Simulation summary

According to r²SCAN, wurtzite AlN doped with 8.33% Ga on the cation sites (stress-free, one Al$_{44}$Ga$_{4}$N$_{48}$ SQS, most favourable unconstrained ferroelectric reversal path identified in a cell of 48 f.u.) (remark: not checked against measurements) has a switching barrier E$_{b}$ of 90.6 meV per formula unit.
According to rev-vdW-DF2, CH2N adsorbed on Ru(10-15) has an adsorbate net charge from Bader charge analysis of -0.84 e, a ΔΦ$_{ads}$ at an area of 1.35 nm² per adsorbate of -0.16 eV and a largest harmonic frequency of the adsorbed species of 2921 cm^-1.
At the r2SCAN+rVV10 level, the reaction Hf(MeCp)2Me(OMe) → C14H19HfO* + H* (by C-H scission; Hf(MeCp)2Me(OMe) = methoxo(methyl)bis(methylcyclopentadienyl)hafnium) at a full inhibitor layer of butanal (bound by butanal → C4H7O* + ½ H2; 4.0 per nm²) on clean W(110) (A = 1.48 nm² per cell) (remark: not checked against measurements) shows an E$_{TS}$ − E(separated reactants) of 1.22 eV, a transition-state energy relative to the adsorbed state of 1.99 eV and a shift of the transition-state energy by the inhibitor, inhibited less uninhibited surface, each at its best site of 4.16 eV.
At the B3LYP-D4/C-PCM level, the intermediate in the aqueous oxidation of the Si-H bond of SiH(SiH3)2-H (a cluster model of silicon) by H2O2 (3 further explicit waters, etchant at 1 mol/L, multistep oxidation; at this point: adduct) shows an internuclear distance of the scissile Si–H bond to the leaving group of 1.497 angstrom, a silicon–oxygen distance in the new bond of 2.029 angstrom and a ∠(new ligand–central atom–leaving group) of 80 deg.
At the GGA-PBEsol level, Cl substituting for Ni at the coincidence interface of Pnma NiSi(010) with Ta-terminated WC-type TaN(0001) (1 solute per 1.42 nm², 5:19 surface unit cell match, twist angle 7.4°, TaN strain 3.5% and -3%) (remark: not checked against measurements; an idealized interface, with no sites tried inside the TaN) shows a solute segregation energy to the energetically preferred site from a substitutional site in bulk NiSi (negative if bound) of -3.16 eV.
At the r2SCAN+rVV10 level, ordinary Zn–O bond in the vicinity of the interface of amorphous Al$_{2}$O$_{3}$ on amorphous InGaZn$_{4}$O$_{7}$ (0.2 Å into the amorphous Al2O3 from interface 1, total charge 0, reaction: Zn-O + H2 → Zn-H + H-O) (remark: one path at one site in one model; not checked against measurements) shows an initial-state energy, E$_{IS}$, with the lone neutral site and H$_{2}$ in the gas phase as the energy zero of 0.50 eV, an energy at the top of the minimum-energy path relative to the unreacted neutral site and isolated H$_{2}$ of 2.13 eV and an energy of the final state with respect to the neutral site plus free H$_{2}$ of 1.76 eV.
According to transition-state theory with Eckart tunneling on PW6B95-D3(BJ)//ωB97X-D3(BJ), the gas-phase reaction TaI$_{5}$ + CH$_{3}$OH → Ta(CH$_{3}$O)I$_{4}$ + HI (remark: the same calculation in ωB97M-V missed its lab check on rates) has a log10 rate constant (cm3 molecule-1 s-1, 100 °C, high-P limit) of -14.3, a log10 rate constant (cm3 molecule-1 s-1, 200 °C, high-P limit) of -14.2, a log10 rate constant (cm3 molecule-1 s-1, 300 °C, high-P limit) of -14.2 and a log10 rate constant (cm3 molecule-1 s-1, 400 °C, high-P limit) of -14.1.
According to r²SCAN, an O vacancy in amorphous InGaZnO4 (168-atom sample no. 5) (remark: a learned potential made the glass; not checked against measurements; corrected for the glass's own relaxation) has a migration energy for long-range transport measured from the global-minimum site, charge state +2 of 1.19 eV.
According to HSE06+rVV10 on r2SCAN+rVV10 geometries, single Cs atom on freestanding pristine monolayer 1H-MoS$_{2}$ (remark: not checked against measurements) has an activation energy for penetration of the sheet from the site where it lands of 13.24 eV.
According to PBEsol on r2SCAN geometries, Ru at an Ni site in a-Ni$_{50}$Ta$_{50}$ (averaged over sites) (remark: the same calculation in r2SCAN missed its lab check; a learned potential made the glass; only 2 sites gave a value; sites were chosen for an easy hop of the host's atom) has an activation energy of the vacancy hop relative to that of Ni itself (difference in barriers minus vacancy binding) of -0.35 eV.
According to r2SCAN+rVV10, the reaction 1/2 I2(g) → I(surface) on NiAl(110) + 8.7 I/nm² (adsorbed on the bare surface) (surface area of 0.92 nm² per cell) (remark: this method missed its lab check; a rebuilt layer, which a real surface needn't reach) has a mean differential reaction energy over the range from zero to this coverage of -1.40 eV and a coverage-averaged reaction energy, 4.3 nm⁻² → this coverage of -0.95 eV.
At the PBEsol (partly with r2SCAN force constants) + T-matrix and Boltzmann transport level, the Ge$_{Si}$ defect in diamond cubic silicon (electrically neutral) (remark: the same calculation in r2SCAN missed its lab check) shows a n$_{defect}$ for a 10% reduction in κ$_{L}$ at 300 K of 1.1e+19 cm⁻³ and a n$_{defect}$ for a 50% reduction in κ$_{L}$ at 300 K of 2.6e+20 cm⁻³.
At the HSE06 on r2SCAN+rVV10 geometries level, NaCl-type AlN with Dy substituting 4.17% of the cations (0 GPa, Al$_{46}$Dy$_{2}$N$_{48}$ quasirandom supercell, single configuration) (remark: this method missed its lab check; 4f levels left out) shows a calculated band-gap energy (counting any defect levels) of 5.2 eV.
At the ωB97M-V with measured sublimation enthalpies and rev-vdW-DF2's formation energy of the solid level, the reaction 1/2 [RhCl(CO)2]2(g) + 1/2 [AlCl3]2(g) + 2 H2(g) → RhAl(s) + 2 CO(g) + 4 HCl(g) (remark: this method missed its lab check) shows an enthalpy change of the reaction at 298 K of 2.22 eV.
According to rev-vdW-DF2//r2SCAN+rVV10, the reaction Ge-H* + BCl3 → Ge-Cl* + BHCl2 on Ge(100)-(2×1):H with one H per dimer atom (A = 1.28 nm² per cell) (remark: r2SCAN+rVV10 missed its lab check on barriers) has a transition-state energy relative to the adsorbed state of 0.36 eV and an E$_{TS}$ − E(separated reactants) of 0.07 eV.
According to ωB97M-V/SMD//B3LYP-D4 with 12 explicit outer waters, the aqueous acid–base equilibrium [PtCl3(OH)(H2O)2] ⇌ H⁺ + [PtCl3(OH)2(H2O)]⁻ (remark: this method missed its lab check; the method's mean absolute error on like measurements is 1.6 log units; a species may have a lower form) has an acidity constant pK_a at 25 °C of 2.9 and a standard Gibbs energy of reaction (Δ$_{r}$G°) at 25 °C of 16.8 kJ mol⁻¹.